DFT results

formula	space group	system	functional	remark	result
MnCdAl₂	No. 139	-	HSE	not the ground state; doubtful; without LO-TO splitting	highest-frequency Γ mode without LO–TO splitting 233 cm⁻¹
VMo₃B₄	No. 36	Cmc21 ordering, 50% unlike pairs	DFT-LDA	-	D(E) averaged from about 0.4 eV below to about 0.4 eV above EF 0.532 states/eV per atom
In₂Al₅P₃As₄	No. 160	-	M06-2X	-	theoretical direct band gap 4.106 eV
Cs2H2SSe	P-1	P-1 order with 100% unlike pairs	GGA-PBEsol	-	formation energy from the elements -0.76 eV per atom
LaTiPt₂Ge₂	No. 164	-	RPA@r²SCAN	-	formation energy from the elements -0.96 eV per atom
Li₂NiBr₅	No. 8	-	MACE-MPA-0 (machine-learned potential)	-	cell volume per atom 27.1 Å³/atom
Mg₂As₂O₇	No. 12	at the lattice parameters of Mg₂Ta₂O₇	GGA-PBEsol	doubtful	orientationally averaged effective hole mass (harmonic average) 1.685 m0
H4SnNBr3	R3	-	LAK	-	orientationally averaged effective hole mass (harmonic average) 0.484 m0